Simulation summary

HfTiMo2S8 (C2/m, monoclinic) was studied in PET-MAD-S 1.6 (machine-learned potential), where its arithmetic mean of the Voigt and Reuss shear moduli equals 36.39 GPa, its modulus of elasticity (Hill average) equals 88.41 GPa, its Poisson's ratio (Voigt–Reuss–Hill average) equals 0.215, its polycrystalline longitudinal sound velocity equals 4.569 km/s, its speed of sound (shear waves, polycrystal) equals 2.753 km/s and its θD from elastic constants equals 337.0 K.

Within PBE, Ba4Hf2ZrTiO12 (I4mm, tetragonal) (-0.5% uniaxial strain along [100]) is found to have a calculated electronic band gap of 2.64 eV.